Relaxed structures from a DFT study of ZnEt2 adsorbed on bare Cu(110)

They can include metastable forms and reference structures, such as a clean host or a free molecule. Learned potentials proposed many of the starting structures, and made any amorphous part.

A slab (C4Cu72H10Zn), relaxed in r2SCAN+rVV10 with the first 24 atoms held:
87
Lattice="10.07 0 0 0 10.6809 0 0 0 30" pbc="T T F"
Cu 1.259 1.78 5
Cu 3.776 1.78 5
Cu 6.294 1.78 5
Cu 8.811 1.78 5
Cu 1.259 5.34 5
Cu 3.776 5.34 5
Cu 6.294 5.34 5
Cu 8.811 5.34 5
Cu 1.259 8.901 5
Cu 3.776 8.901 5
Cu 6.294 8.901 5
Cu 8.811 8.901 5
Cu 0 0 6.259
Cu 2.518 0 6.259
Cu 5.035 0 6.259
Cu 7.553 0 6.259
Cu 0 3.56 6.259
Cu 2.518 3.56 6.259
Cu 5.035 3.56 6.259
Cu 7.553 3.56 6.259
Cu 0 7.121 6.259
Cu 2.518 7.121 6.259
Cu 5.035 7.121 6.259
Cu 7.553 7.121 6.259
Cu 1.257 1.778 7.512
Cu 3.776 1.777 7.506
Cu 6.289 1.781 7.501
Cu 8.815 1.782 7.505
Cu 1.26 5.342 7.512
Cu 3.772 5.338 7.505
Cu 6.299 5.339 7.501
Cu 8.812 5.343 7.506
Cu 1.259 8.901 7.511
Cu 3.779 8.906 7.51
Cu 6.294 8.901 7.488
Cu 8.808 8.896 7.51
Cu 7.552 0.01 8.74
Cu 5.035 7.11 8.739
Cu 0 0 8.759
Cu 2.519 0.002 8.761
Cu 5.032 0.011 8.807
Cu 2.516 3.547 8.755
Cu 0.001 3.573 8.755
Cu 5.029 3.56 8.752
Cu 7.558 3.56 8.752
Cu 2.517 7.12 8.759
Cu 7.555 7.109 8.806
Cu 10.068 7.118 8.761
Cu 6.29 1.79 10.049
Cu 8.825 1.8 10.05
Cu 3.761 5.319 10.049
Cu 6.296 5.33 10.047
Cu 6.293 8.9 9.98
Cu 1.259 1.79 10.065
Cu 3.788 1.765 10.079
Cu 1.257 5.33 10.065
Cu 8.798 5.355 10.079
Cu 1.258 8.9 10.066
Cu 3.771 8.909 10.061
Cu 8.815 8.891 10.062
Cu 0.003 0.01 11.199
Cu 2.499 0.007 11.189
Cu 7.593 0.029 11.155
Cu 2.519 3.551 11.204
Cu 5.036 3.568 11.195
Cu 7.551 3.553 11.195
Cu 10.067 3.569 11.204
Cu 0.017 7.113 11.189
Cu 2.512 7.109 11.198
Cu 4.992 7.09 11.153
Cu 7.516 7.131 11.325
Cu 5.069 10.669 11.326
Zn 6.293 8.9 12.469
H 4.901 0.653 13.228
H 7.668 6.456 13.223
C 7.375 7.477 13.532
H 9.393 8.294 13.508
H 3.178 9.492 13.488
C 5.195 10.311 13.531
H 6.56 7.284 14.24
C 8.556 8.176 14.204
C 4.012 9.603 14.189
H 6.005 10.502 14.247
H 4.267 8.594 14.525
H 8.3 9.181 14.552
H 8.919 7.61 15.069
H 3.644 10.157 15.059

A slab (C4Cu72H10Zn), relaxed in r2SCAN+rVV10 with the first 24 atoms held:
87
Lattice="10.07 0 0 0 10.6809 0 0 0 30" pbc="T T F"
Cu 1.259 1.78 5
Cu 3.776 1.78 5
Cu 6.294 1.78 5
Cu 8.811 1.78 5
Cu 1.259 5.34 5
Cu 3.776 5.34 5
Cu 6.294 5.34 5
Cu 8.811 5.34 5
Cu 1.259 8.901 5
Cu 3.776 8.901 5
Cu 6.294 8.901 5
Cu 8.811 8.901 5
Cu 0 0 6.259
Cu 2.518 0 6.259
Cu 5.035 0 6.259
Cu 7.553 0 6.259
Cu 0 3.56 6.259
Cu 2.518 3.56 6.259
Cu 5.035 3.56 6.259
Cu 7.553 3.56 6.259
Cu 0 7.121 6.259
Cu 2.518 7.121 6.259
Cu 5.035 7.121 6.259
Cu 7.553 7.121 6.259
Cu 1.264 1.779 7.501
Cu 3.777 1.783 7.505
Cu 6.295 1.782 7.512
Cu 8.808 1.778 7.506
Cu 1.259 5.34 7.488
Cu 3.774 5.335 7.508
Cu 6.294 5.34 7.51
Cu 8.815 5.344 7.51
Cu 1.254 8.903 7.501
Cu 3.781 8.904 7.505
Cu 6.293 8.9 7.512
Cu 8.812 8.899 7.507
Cu 0.001 3.549 8.741
Cu 2.518 7.132 8.737
Cu 2.523 0.002 8.751
Cu 5.038 0.013 8.755
Cu 10.065 0.002 8.753
Cu 2.521 3.548 8.807
Cu 5.033 3.559 8.764
Cu 7.552 3.559 8.759
Cu 5.037 7.122 8.757
Cu 7.555 7.124 8.759
Cu 10.067 7.131 8.804
Cu 7.553 10.67 8.757
Cu 1.259 5.34 9.981
Cu 1.256 8.912 10.047
Cu 3.793 8.924 10.047
Cu 1.26 1.772 10.05
Cu 3.765 1.794 10.077
Cu 6.295 1.772 10.066
Cu 8.8 1.763 10.054
Cu 3.78 5.332 10.058
Cu 6.294 5.341 10.063
Cu 8.806 5.349 10.061
Cu 6.298 8.911 10.065
Cu 8.826 8.887 10.079
Cu 2.564 7.155 11.148
Cu 0.003 0.006 11.197
Cu 5.034 0.01 11.204
Cu 10.03 3.544 11.161
Cu 5.054 3.553 11.191
Cu 7.55 3.554 11.2
Cu 5.042 7.132 11.196
Cu 7.538 7.125 11.187
Cu 2.517 10.674 11.194
Cu 7.557 10.673 11.205
Cu 2.483 3.565 11.326
Cu 0.038 7.101 11.316
Zn 1.314 5.336 12.477
H 9.575 7.445 13.164
H 2.554 2.803 13.27
H 4.59 4.236 13.364
C 2.444 3.877 13.498
C 0.322 6.796 13.55
H 1.804 8.381 13.713
C 3.753 4.442 14.047
H 3.732 5.528 14.162
H 9.845 6.088 14.186
H 1.659 3.873 14.267
C 1.293 7.659 14.355
H 2.064 7.058 14.841
H 4.01 4.002 15.017
H 0.775 8.223 15.137

A slab (C4Cu72H10Zn), relaxed in r2SCAN+rVV10 with the first 24 atoms held:
87
Lattice="10.07 0 0 0 10.6809 0 0 0 30" pbc="T T F"
Cu 1.259 1.78 5
Cu 3.776 1.78 5
Cu 6.294 1.78 5
Cu 8.811 1.78 5
Cu 1.259 5.34 5
Cu 3.776 5.34 5
Cu 6.294 5.34 5
Cu 8.811 5.34 5
Cu 1.259 8.901 5
Cu 3.776 8.901 5
Cu 6.294 8.901 5
Cu 8.811 8.901 5
Cu 0 0 6.259
Cu 2.518 0 6.259
Cu 5.035 0 6.259
Cu 7.553 0 6.259
Cu 0 3.56 6.259
Cu 2.518 3.56 6.259
Cu 5.035 3.56 6.259
Cu 7.553 3.56 6.259
Cu 0 7.121 6.259
Cu 2.518 7.121 6.259
Cu 5.035 7.121 6.259
Cu 7.553 7.121 6.259
Cu 1.26 1.785 7.512
Cu 3.772 1.781 7.507
Cu 6.295 1.781 7.495
Cu 8.813 1.785 7.497
Cu 1.258 5.34 7.509
Cu 3.779 5.34 7.515
Cu 6.299 5.34 7.499
Cu 8.804 5.34 7.514
Cu 1.261 8.898 7.512
Cu 3.772 8.901 7.506
Cu 6.295 8.9 7.495
Cu 8.813 8.896 7.5
Cu 0.01 0 8.745
Cu 5.024 0 8.748
Cu 7.557 -0.001 8.74
Cu 2.52 0 8.758
Cu 5.035 3.549 8.75
Cu 7.555 3.549 8.808
Cu 2.518 3.561 8.761
Cu 10.065 3.565 8.769
Cu 2.517 7.12 8.759
Cu 5.033 7.133 8.751
Cu 7.555 7.132 8.807
Cu 10.068 7.117 8.759
Cu 6.281 1.764 10.031
Cu 8.822 1.767 10.038
Cu 6.29 5.342 9.998
Cu 6.28 8.918 10.033
Cu 8.823 8.915 10.043
Cu 1.272 1.774 10.063
Cu 3.784 1.789 10.074
Cu 1.256 5.338 10.064
Cu 3.765 5.341 10.06
Cu 8.796 5.342 10.086
Cu 1.27 8.908 10.065
Cu 3.78 8.894 10.072
Cu 0.005 0.002 11.193
Cu 2.527 0.002 11.205
Cu 5.036 0.002 11.195
Cu 7.553 0.001 11.177
Cu 0.025 3.544 11.191
Cu 2.529 3.561 11.205
Cu 5.037 3.607 11.202
Cu 0.018 7.133 11.182
Cu 2.516 7.118 11.204
Cu 5.03 7.08 11.195
Cu 7.555 3.442 11.307
Cu 7.564 7.233 11.298
Zn 6.718 5.319 12.438
H 7.684 7.925 13.198
H 7.371 2.534 13.314
H 9.72 3.272 13.372
C 7.569 3.607 13.444
H 5.178 8.084 13.443
C 7.098 7.046 13.527
H 9.29 4.896 13.894
C 8.987 3.848 13.961
H 6.829 3.895 14.207
C 5.795 7.535 14.165
H 7.752 6.57 14.267
H 5.183 6.711 14.541
H 9.11 3.528 15.001
H 5.984 8.215 15.002

A slab (C4Cu72H10Zn), relaxed in r2SCAN+rVV10 with the first 24 atoms held:
87
Lattice="10.07 0 0 0 10.6809 0 0 0 30" pbc="T T F"
Cu 1.259 1.78 5
Cu 3.776 1.78 5
Cu 6.294 1.78 5
Cu 8.811 1.78 5
Cu 1.259 5.34 5
Cu 3.776 5.34 5
Cu 6.294 5.34 5
Cu 8.811 5.34 5
Cu 1.259 8.901 5
Cu 3.776 8.901 5
Cu 6.294 8.901 5
Cu 8.811 8.901 5
Cu 0 0 6.259
Cu 2.518 0 6.259
Cu 5.035 0 6.259
Cu 7.553 0 6.259
Cu 0 3.56 6.259
Cu 2.518 3.56 6.259
Cu 5.035 3.56 6.259
Cu 7.553 3.56 6.259
Cu 0 7.121 6.259
Cu 2.518 7.121 6.259
Cu 5.035 7.121 6.259
Cu 7.553 7.121 6.259
Cu 1.257 1.778 7.502
Cu 3.777 1.779 7.507
Cu 6.297 1.78 7.5
Cu 8.811 1.786 7.512
Cu 1.257 5.342 7.498
Cu 3.777 5.342 7.506
Cu 6.297 5.341 7.502
Cu 8.811 5.334 7.512
Cu 1.256 8.901 7.507
Cu 3.777 8.901 7.502
Cu 6.297 8.901 7.508
Cu 8.812 8.901 7.509
Cu 5.04 3.561 8.749
Cu 7.557 0.001 8.759
Cu 10.067 0 8.758
Cu 0.005 3.56 8.776
Cu 2.514 3.559 8.752
Cu 7.548 3.561 8.796
Cu 2.518 7.131 8.751
Cu 5.037 7.129 8.752
Cu 7.556 7.121 8.758
Cu 10.067 7.121 8.758
Cu 2.517 10.672 8.752
Cu 5.036 10.673 8.752
Cu 1.266 1.768 10.045
Cu 6.288 1.769 10.037
Cu 1.268 5.354 10.031
Cu 6.289 5.35 10.045
Cu 3.776 1.76 10.051
Cu 8.813 1.793 10.078
Cu 8.81 5.328 10.079
Cu 3.777 5.359 10.051
Cu 1.256 8.902 10.067
Cu 3.777 8.902 10.063
Cu 6.298 8.901 10.067
Cu 8.812 8.901 10.069
Cu -0.001 0.006 11.199
Cu 7.554 0.005 11.199
Cu 0.05 3.563 11.215
Cu 2.546 3.56 11.165
Cu 5.003 3.559 11.158
Cu -0.001 7.116 11.198
Cu 2.519 7.126 11.194
Cu 5.038 7.125 11.198
Cu 7.554 7.116 11.199
Cu 2.516 10.676 11.199
Cu 5.037 10.677 11.196
Cu 7.511 3.556 11.259
H 6.154 3.603 12.957
H 1.429 3.626 13.07
Zn 8.851 3.67 13.288
H 6.85 1.201 13.443
H 0.834 6.08 13.367
C 6.942 3.359 13.702
C 0.661 3.953 13.798
C 6.718 1.947 14.237
C 0.932 5.394 14.221
H 6.777 4.122 14.476
H 5.706 1.816 14.634
H 0.792 3.255 14.635
H 1.946 5.521 14.613
H 7.422 1.694 15.035
H 0.233 5.738 14.987

A slab (C4Cu72H10Zn), relaxed in rev-vdW-DF2 with the first 24 atoms held:
87
Lattice="10.204 0 0 0 10.8229 0 0 0 30.399" pbc="T T F"
Cu 1.276 1.804 5.066
Cu 3.826 1.804 5.066
Cu 6.378 1.804 5.066
Cu 8.928 1.804 5.066
Cu 1.276 5.411 5.066
Cu 3.826 5.411 5.066
Cu 6.378 5.411 5.066
Cu 8.928 5.411 5.066
Cu 1.276 9.019 5.066
Cu 3.826 9.019 5.066
Cu 6.378 9.019 5.066
Cu 8.928 9.019 5.066
Cu 0 0 6.342
Cu 2.551 0 6.342
Cu 5.102 0 6.342
Cu 7.653 0 6.342
Cu 0 3.607 6.342
Cu 2.551 3.607 6.342
Cu 5.102 3.607 6.342
Cu 7.653 3.607 6.342
Cu 0 7.216 6.342
Cu 2.551 7.216 6.342
Cu 5.102 7.216 6.342
Cu 7.653 7.216 6.342
Cu 1.275 1.803 7.612
Cu 3.827 1.802 7.608
Cu 6.373 1.806 7.603
Cu 8.933 1.807 7.606
Cu 1.277 5.412 7.612
Cu 3.822 5.409 7.606
Cu 6.383 5.41 7.602
Cu 8.929 5.414 7.607
Cu 1.276 9.019 7.613
Cu 3.829 9.024 7.61
Cu 6.378 9.019 7.588
Cu 8.926 9.015 7.61
Cu 0.001 0.002 8.872
Cu 2.553 0.003 8.872
Cu 5.099 0.011 8.921
Cu 7.653 0.011 8.852
Cu 0.001 3.621 8.871
Cu 2.551 3.595 8.871
Cu 5.098 3.607 8.867
Cu 7.658 3.608 8.867
Cu 2.55 7.214 8.871
Cu 5.102 7.205 8.852
Cu 7.657 7.204 8.921
Cu 10.203 7.212 8.872
Cu 6.378 9.019 10.109
Cu 1.277 1.815 10.196
Cu 3.841 1.787 10.213
Cu 6.375 1.811 10.183
Cu 8.943 1.824 10.182
Cu 1.275 5.401 10.196
Cu 3.813 5.392 10.182
Cu 6.381 5.405 10.183
Cu 8.915 5.428 10.213
Cu 1.276 9.019 10.196
Cu 3.819 9.029 10.191
Cu 8.937 9.01 10.19
Cu 0.006 0.009 11.347
Cu 2.532 0.006 11.333
Cu 7.699 0.025 11.299
Cu 5.104 3.615 11.345
Cu 7.652 3.6 11.345
Cu 0.02 7.209 11.333
Cu 2.546 7.206 11.347
Cu 5.057 7.191 11.299
Cu 2.554 3.598 11.354
Cu 10.202 3.618 11.354
Cu 7.619 7.239 11.467
Cu 5.137 10.8 11.467
Zn 6.378 9.02 12.651
H 4.983 0.655 13.369
H 7.777 6.567 13.371
C 7.446 7.573 13.719
C 5.312 10.471 13.717
H 9.437 8.479 13.767
H 3.32 9.569 13.771
H 6.609 7.33 14.397
C 8.596 8.273 14.448
C 4.163 9.774 14.45
H 6.151 10.713 14.393
H 4.468 8.806 14.878
H 8.289 9.241 14.876
H 8.981 7.655 15.278
H 3.781 10.394 15.28

A slab (C4Cu72H10Zn), relaxed in vdW-DF2 with the first 24 atoms held:
87
Lattice="10.6168 0 0 0 11.2608 0 0 0 31.629" pbc="T T F"
Cu 1.327 1.877 5.271
Cu 3.981 1.877 5.271
Cu 6.636 1.877 5.271
Cu 9.289 1.877 5.271
Cu 1.327 5.63 5.271
Cu 3.981 5.63 5.271
Cu 6.636 5.63 5.271
Cu 9.289 5.63 5.271
Cu 1.327 9.384 5.271
Cu 3.981 9.384 5.271
Cu 6.636 9.384 5.271
Cu 9.289 9.384 5.271
Cu 0 0 6.599
Cu 2.655 0 6.599
Cu 5.308 0 6.599
Cu 7.963 0 6.599
Cu 0 3.753 6.599
Cu 2.655 3.753 6.599
Cu 5.308 3.753 6.599
Cu 7.963 3.753 6.599
Cu 0 7.508 6.599
Cu 2.655 7.508 6.599
Cu 5.308 7.508 6.599
Cu 7.963 7.508 6.599
Cu 1.328 1.875 7.919
Cu 3.988 1.867 7.922
Cu 6.628 1.868 7.925
Cu 9.289 1.876 7.921
Cu 1.327 5.636 7.925
Cu 3.977 5.633 7.924
Cu 6.635 5.629 7.92
Cu 9.297 5.627 7.916
Cu 1.326 9.388 7.923
Cu 3.99 9.389 7.924
Cu 6.631 9.39 7.942
Cu 9.285 9.391 7.928
Cu 2.663 0 9.221
Cu 7.95 0.006 9.224
Cu 10.614 0.003 9.224
Cu 0.006 3.754 9.217
Cu 2.652 3.758 9.216
Cu 5.302 3.751 9.217
Cu 7.966 3.751 9.214
Cu 2.654 7.511 9.226
Cu 5.309 7.508 9.227
Cu 7.966 7.503 9.202
Cu 10.613 7.512 9.224
Cu 5.31 11.259 9.313
Cu 1.323 1.89 10.621
Cu 3.98 1.878 10.605
Cu 6.622 1.875 10.62
Cu 9.29 1.893 10.617
Cu 1.335 5.636 10.63
Cu 6.634 5.622 10.601
Cu 9.3 5.619 10.613
Cu 3.987 5.65 10.633
Cu 1.321 9.381 10.626
Cu 3.983 9.399 10.623
Cu 9.296 9.383 10.628
Cu 6.621 9.421 10.666
Cu 2.617 0.009 11.758
Cu 7.982 0.035 11.78
Cu 10.611 0.014 11.789
Cu 0.003 3.76 11.788
Cu 2.66 3.763 11.776
Cu 5.307 3.772 11.776
Cu 7.957 3.756 11.784
Cu 0.006 7.498 11.79
Cu 2.667 7.517 11.791
Cu 5.329 7.519 11.82
Cu 7.981 7.462 11.76
Cu 5.255 0.04 12.069
Zn 6.889 9.259 13.269
H 4.481 1.589 13.946
C 4.839 0.56 14.009
H 2.833 10.996 14.347
H 5.817 0.576 14.495
H 4.127 9.871 14.744
C 3.845 10.927 14.765
H 9.394 10.186 14.975
H 8.171 0.171 15.223
C 7.368 9.387 15.247
H 7.678 8.383 15.544
C 8.474 10.422 15.518
H 6.445 9.63 15.779
H 3.778 11.226 15.82
H 8.727 10.459 16.584

A slab (Cu72), relaxed in rev-vdW-DF2 with the first 24 atoms held:
72
Lattice="10.204 0 0 0 10.8229 0 0 0 30.399" pbc="T T F"
Cu 1.276 1.804 5.066
Cu 3.826 1.804 5.066
Cu 6.378 1.804 5.066
Cu 8.928 1.804 5.066
Cu 1.276 5.411 5.066
Cu 3.826 5.411 5.066
Cu 6.378 5.411 5.066
Cu 8.928 5.411 5.066
Cu 1.276 9.019 5.066
Cu 3.826 9.019 5.066
Cu 6.378 9.019 5.066
Cu 8.928 9.019 5.066
Cu 0 0 6.342
Cu 2.551 0 6.342
Cu 5.102 0 6.342
Cu 7.653 0 6.342
Cu 0 3.607 6.342
Cu 2.551 3.607 6.342
Cu 5.102 3.607 6.342
Cu 7.653 3.607 6.342
Cu 0 7.216 6.342
Cu 2.551 7.216 6.342
Cu 5.102 7.216 6.342
Cu 7.653 7.216 6.342
Cu 1.276 1.804 7.611
Cu 3.827 1.804 7.61
Cu 6.378 1.804 7.61
Cu 8.929 1.804 7.61
Cu 1.276 5.411 7.611
Cu 3.826 5.411 7.611
Cu 6.378 5.412 7.61
Cu 8.929 5.411 7.61
Cu 1.276 9.019 7.61
Cu 3.827 9.019 7.611
Cu 6.378 9.019 7.61
Cu 8.929 9.019 7.611
Cu 0.001 0 8.875
Cu 2.551 0 8.876
Cu 5.103 0 8.875
Cu 7.653 0.001 8.874
Cu 0.001 3.607 8.874
Cu 2.551 3.607 8.876
Cu 5.102 3.607 8.874
Cu 7.653 3.608 8.874
Cu 0.001 7.216 8.876
Cu 2.551 7.215 8.875
Cu 5.102 7.215 8.874
Cu 7.653 7.215 8.874
Cu 1.277 1.803 10.198
Cu 3.828 1.803 10.199
Cu 6.378 1.804 10.198
Cu 8.929 1.804 10.197
Cu 1.276 5.411 10.199
Cu 3.826 5.411 10.198
Cu 6.378 5.411 10.197
Cu 8.93 5.411 10.198
Cu 1.276 9.019 10.199
Cu 3.826 9.019 10.198
Cu 6.378 9.019 10.197
Cu 8.929 9.019 10.197
Cu 0 0.001 11.348
Cu 2.551 0 11.349
Cu 5.103 0 11.348
Cu 7.653 0.001 11.347
Cu 0 3.607 11.349
Cu 2.551 3.607 11.349
Cu 5.103 3.607 11.348
Cu 7.653 3.608 11.347
Cu 0 7.216 11.349
Cu 2.55 7.215 11.349
Cu 5.102 7.215 11.347
Cu 7.652 7.215 11.347

A slab (Cu72), relaxed in vdW-DF2 with the first 24 atoms held:
72
Lattice="10.6168 0 0 0 11.2608 0 0 0 31.629" pbc="T T F"
Cu 1.327 1.877 5.271
Cu 3.981 1.877 5.271
Cu 6.636 1.877 5.271
Cu 9.289 1.877 5.271
Cu 1.327 5.63 5.271
Cu 3.981 5.63 5.271
Cu 6.636 5.63 5.271
Cu 9.289 5.63 5.271
Cu 1.327 9.384 5.271
Cu 3.981 9.384 5.271
Cu 6.636 9.384 5.271
Cu 9.289 9.384 5.271
Cu 0 0 6.599
Cu 2.655 0 6.599
Cu 5.308 0 6.599
Cu 7.963 0 6.599
Cu 0 3.753 6.599
Cu 2.655 3.753 6.599
Cu 5.308 3.753 6.599
Cu 7.963 3.753 6.599
Cu 0 7.508 6.599
Cu 2.655 7.508 6.599
Cu 5.308 7.508 6.599
Cu 7.963 7.508 6.599
Cu 1.327 1.876 7.926
Cu 3.981 1.877 7.925
Cu 6.636 1.877 7.925
Cu 9.29 1.876 7.926
Cu 1.327 5.63 7.926
Cu 3.981 5.63 7.926
Cu 6.636 5.63 7.926
Cu 9.29 5.63 7.926
Cu 1.327 9.384 7.926
Cu 3.981 9.383 7.925
Cu 6.636 9.383 7.925
Cu 9.29 9.384 7.926
Cu 0 -0.001 9.224
Cu 2.655 -0.001 9.223
Cu 5.309 -0.001 9.221
Cu 7.962 -0.001 9.223
Cu 0 3.753 9.223
Cu 2.654 3.752 9.223
Cu 5.309 3.753 9.223
Cu 7.963 3.753 9.223
Cu 0 7.507 9.223
Cu 2.654 7.506 9.223
Cu 5.308 7.506 9.223
Cu 7.963 7.506 9.223
Cu 1.327 1.875 10.627
Cu 3.982 1.875 10.627
Cu 6.636 1.875 10.627
Cu 9.29 1.875 10.627
Cu 1.327 5.629 10.627
Cu 3.981 5.628 10.628
Cu 6.635 5.629 10.628
Cu 9.289 5.63 10.628
Cu 1.328 9.384 10.628
Cu 3.982 9.383 10.628
Cu 6.635 9.383 10.627
Cu 9.29 9.383 10.628
Cu 2.655 -0.001 11.79
Cu 5.309 -0.001 11.788
Cu 0 3.752 11.789
Cu 2.654 3.752 11.789
Cu 5.309 3.752 11.789
Cu 7.963 3.752 11.789
Cu 0 7.506 11.789
Cu 2.654 7.505 11.789
Cu 5.308 7.506 11.788
Cu 7.962 7.507 11.79
Cu 0.001 11.26 11.79
Cu 7.963 11.259 11.79
